Within r2SCAN, molybdenum substituted on an Si site at the coincidence interface of tetragonal MoSi₂(110) with O-terminated low (α) quartz SiO₂(0001) (interface area per antisite atom 1.59 nm², commensurate at 9:7 surface cells, 19° twist, SiO₂ strains 4.4% / 4%) (remark: not checked against measurements; an idealized interface, with no sites tried inside the SiO2; the partner has distorted) is found to have an energy change on moving the solute from a substitutional site in bulk MoSi₂ to the most stable segregation site of -2.82 eV.